{"compound": "α-SiO₂(0001) (quartz) with 9.7 geminal Si–OH groups per nm²", "system": "C atom (in C11H25HfN3; bonded to H, 2 C and Hf; one of 5 alike) of reacted HfCp(NMe2)3 (turned into C11H25HfN3 (with H2 from the slab, on O)), coverage = 0.70/nm2", "method": "HSE06 ΔSCF on r2SCAN+rVV10 geometries", "remark": "its lab check passed, but had no case like this; other products may be lower", "C 1s core-level binding energy (CLBE, from the surface's pre-adsorption vacuum level, aligned to one measured peak) [eV]": 291.09}
{"compound": "Ru(0001)-(2×2) with 0.25 ML of O in hcp sites", "system": "C atom (bonded to 2 H, C and S) of intact adsorbed BuSH, coverage = 0.99/nm2", "method": "r2SCAN ΔSCF on r2SCAN+rVV10 geometries", "remark": "its lab check passed, but had no case like this", "Fermi-referenced C 1s XPS binding energy calibrated to a single measured peak [eV]": 284.89}
{"compound": "(-111)-oriented monoclinic HfO₂ after surface hydroxylation (2.3 × 10¹⁴ terminal and 2.3 × 10¹⁴ bridging OH groups/cm²)", "system": "C atom (in C3H9Si; bonded to 3 H and Si; one of 3 alike) of the adsorbed product of the step O-H* + SiMe3Cl → O-SiMe3* + HCl, coverage = 0.76/nm2", "method": "PBEsol ΔSCF on r2SCAN+rVV10 geometries", "remark": "its lab check passed, but had no case like this; the product may have lower forms", "C 1s core-level binding energy (CLBE, from the surface's pre-adsorption vacuum level, aligned to one measured peak) [eV]": 289.11}
{"compound": "surface-hydroxylated (0001) α-Al₂O₃ (areal density of bridging OH = 15.3 nm⁻²)", "system": "C atom (in C8H8O2Ru; bonded to 2 H and 2 C; one of 2 alike) of the adsorbed product of the step Ru(chd)(CO)3 → Ru(chd)(CO)2* + CO (chd = 1,3-cyclohexadiene), coverage = 0.73/nm2", "method": "HSE06 ΔSCF on r2SCAN+rVV10 geometries", "remark": "its lab check passed, but had no case like this; the product may have lower forms", "C 1s core-level binding energy (CLBE, from the surface's pre-adsorption vacuum level, aligned to one measured peak) [eV]": 289.22}
{"compound": "clean β-Si₃N₄(0001) surface", "system": "C atom (in C4H11NSi; bonded to 3 H and N; C-N 1.50 Å) of reacted SiMe3(NMe2) (split into C4H11NSi (on N and Si), H (on N) and CH3 (on Si)), coverage = 0.67/nm2", "method": "r2SCAN ΔSCF on r2SCAN+rVV10 geometries", "remark": "its lab check passed, but had no case like this; the surface is metastable, as it has a lower form; other products may be lower", "C 1s core-level binding energy (CLBE, from the surface's pre-adsorption vacuum level, aligned to one measured peak) [eV]": 292.58}
{"compound": "bare (110)-oriented molybdenum surface", "system": "C atom (bonded to H, 2 C and Co; one of 5 alike) of intact adsorbed CoCp(CO)2, coverage = 0.89/nm2", "method": "r2SCAN ΔSCF on r2SCAN+rVV10 geometries", "remark": "its lab check passed, but had no case like this", "Fermi-referenced C 1s XPS binding energy calibrated to a single measured peak [eV]": 284.58}
{"compound": "bare NiAl(110)", "system": "C atom (bonded to N and 2 C; 3.8 Å above the adsorbate-free surface's top heavy atom) of intact adsorbed benzotriazole, coverage 1.08 per nm²", "method": "r2SCAN ΔSCF on r2SCAN+rVV10 geometries", "remark": "its lab check passed, but had no case like this", "Fermi-referenced C 1s XPS binding energy calibrated to a single measured peak [eV]": 286.38}
{"compound": "bare Ir(111)", "system": "C atom (bonded to H and 2 C; one of 4 alike) of intact adsorbed MgCp2, coverage 0.98 per nm²", "method": "PBEsol ΔSCF on r2SCAN+rVV10 geometries", "remark": "its lab check passed, but had no case like this; partly dissociated, with a bond stretched by over 18%", "Fermi-referenced C 1s XPS binding energy calibrated to a single measured peak [eV]": 283.89}